(101)-oriented α-cristobalite SiO2 capped with 4.9 OCH3 per nm² of surface, reaction Mo(CO)6 → Mo(CO)5* + CO, cell footprint 1.63 nm² by HSE06-D3(BJ)//r2SCAN+rVV10 (remark: not checked against measurements) -> energy of the adsorbed products relative to the separated reactants 0.62 eV, ΔE, separated reactants → separated products 0.69 eV, desorption energy of the gaseous by-product 0.07 eV
amorphous HfO2 surface with an OH density of 6.7 nm⁻², reaction O-H* + ZrCp(NMe2)3 → O-Zr(C5H5)(NMe2)2* + HNMe2 (ZrCp(NMe2)3 = (cyclopentadienyl)tris(dimethylamido)zirconium) at a full inhibitor layer of (dimethylamino)trimethylsilane (bound by SiMe3(NMe2) + H* → SiC3H9* + C2H7N; 2.5 per nm²), less one molecule per cell,, cell footprint 1.19 nm² by rev-vdW-DF2//r2SCAN+rVV10 (remark: not checked against measurements; one patch of a glass that a learned potential made) -> energy of the adsorbed products relative to the separated reactants -0.79 eV
bare TiN(100), reaction MoCl5 → MoCl4* + Cl* at a full inhibitor layer of CF3C2H4SH (bound by CF3C2H4SH → C3H4SF3* + ½ H2; 5.6 per nm²), less one molecule per cell,, 1.78 nm² cell by rev-vdW-DF2//r2SCAN+rVV10 (remark: not checked against measurements; a product has no bond to the surface, and might desorb) -> energy of the adsorbed products relative to the separated reactants -0.63 eV
H-passivated Si(110) with a single H bonded to every outermost Si atom, reaction Si-H* + RuCp2 → Si-Ru(C5H5)* + CpH (RuCp2 = bis(cyclopentadienyl)ruthenium), cell footprint 1.25 nm² by HSE06-D3(BJ)//r2SCAN+rVV10 with a ωB97M-V cluster correction (remark: not checked against measurements; the gaseous product is hardly bound there) -> energy of the adsorbed products relative to the separated reactants 1.92 eV